Computed values

DD-r2SCANH with spin-orbit coupling gives Cs3LaF6 (space group C2/m) an excess of the least direct gap over the band gap by DD-r2SCANH of 0.00 eV.
r2SCAN+rVV10 gives Hg2MgTe3 (space group P3m1) a volume of 34 Å³ per atom.
HSE06 predicts that spinel MgY2Se4 has a computed least direct gap of 2.18 eV and a computed band gap with spin-orbit coupling of 2.04 eV.
r2SCAN gives ZnNi2Si2 (space group P-3m1) a magnetic moment of 0.0 μB per atom.
r2SCAN+rVV10 predicts that a neutral selenium-site vacancy in rock-salt PbSe (space group Fm-3m) has a change of the net moment by a vacancy of 0.00 μB.
r2SCAN gives B2 AlCo(111) a work function of 4.4 eV.
PBEsol gives GaSiSe (space group R-3m) a volume of 23 Å³ per atom.
r2SCAN+U gives Ca12Fe8HfZr7Si4O48 (space group P-1) a largest atomic moment of 3.78 μB, a magnetisation of 0.00 T and a lead of parallel spins over the best other order of -14 meV per magnetic atom.
r2SCAN predicts that CuRbO2(110) (space group Cmcm) has a surface energy of 0.2 J/m².
r2SCAN predicts that koutekite (Cu5As2) has a formation energy of 0.0 eV per atom.
r2SCAN predicts that MoTaTi(010) (space group C2/m) has a surface energy of 2.5 J/m².
r2SCAN predicts that NaDyO2 (space group C2/c) (remark: 4f levels left out) has a computed band gap of 4.9 eV.
r2SCAN predicts that Sr3B2S6(10-1) (space group C2/c) has a surface energy of 0.4 J/m².
r2SCAN predicts that In4Co2Sc3 (space group P-6) has a formation energy of -0.4 eV per atom.
PBEsol gives SnGe2Si(101) (space group I-42d) a surface energy of 1.0 J/m².
r2SCAN+U gives VCr3O6 (space group R3) a density of 5.12 g/cm³ and an energy above competing phases of 6 meV/atom.
r2SCAN gives chalcopyrite CuBSe2 a binding energy of a hydrogen-like donor of 63.5 meV, an orbital radius of a hydrogen-like donor of 11.4 Å and a static permittivity that screens a point charge of 9.9.
r2SCAN+rVV10 gives trigonal Mg3Sb2 a density of 4.05 g/cm³, an energy above competing phases of 7 meV/atom and a cohesive energy of 2.69 eV/atom. When Mg3Sb2 (P-3m1) is measured, the density is 4.01 g/cm³ (α, calculated from X-ray cell).
r2SCAN predicts that Al2Zn3Te6 (space group R3) has a shear modulus of 21 GPa and a Young's modulus of 53 GPa.
r2SCAN gives BiAg2Pd5 (space group I4/mmm) a formation energy of -0.2 eV per atom.
r2SCAN gives Y4SiN3(10-16) (space group P63/mmc) a surface energy of 1.5 J/m².
r2SCAN gives Ni2LiSe2 (space group P-3m1) a formation energy of -0.5 eV per atom.
RPBE gives the (001) surface of Ho4Ga3Ge (space group Pmm2) an adsorption energy of N by RPBE of -0.88 eV.
HSE06 predicts that BiCsO2 (space group C2/c) has a computed band gap of 3.4 eV.